DFT results

| Formula | Symmetry | System | Functional | Remark | Calculated band gap [eV] |
|---|---|---|---|---|---|
| tetragonal BaMg₂As₂ | I4/mmm | at the lattice parameters of BaMg₂P₂ | B1WC | - | 1.13 |
| Au2TeSe | Cmc21 | - | hybrid DFT (HSE06) | doubtful: it relaxed to a cell whose proportions differ from the given one's by over 8% | 0.00 |
| hexagonal CdCu | P6̄m2 | - | DFT (r2SCAN) | - | 0.00 |
| tetragonal Sc₂ZrInO | P4/mmm | - | hybrid DFT (HSE06) | - | 0.00 |